{"compound": "a-InGaZnO4 at a low density of 5.24 g/cm³", "system": "hydroxyl's H at interstitial H (charge -1; with two electrons trapped on metals)", "method": "r2SCAN", "remark": "such values missed their lab check, which had only other elements; a learned potential made the glass; some sites may ionize in a larger cell; some sites aren't minima in HSE06; most sites include a lasting rearrangement of the glass; most sites are probably less stable than at charge +1", "size of the quadrupole coupling C_Q of ²H (mean over the 3 sites where its O is bonded to 3 In) [MHz]": 0.257, "²H quadrupole coupling e²qQ/h (C_Q), average magnitude over the 6 sites with the H-bearing O bonded to 1 In and 1 Ga [MHz]": 0.240, "²H quadrupole coupling e²qQ/h (C_Q), average magnitude over the 6 sites with the H-bearing O bonded to 1 In and 1 Zn [MHz]": 0.286, "²H quadrupole coupling e²qQ/h (C_Q), average magnitude over the 3 sites with the H-bearing O bonded to 1 In and 2 Zn [MHz]": 0.268}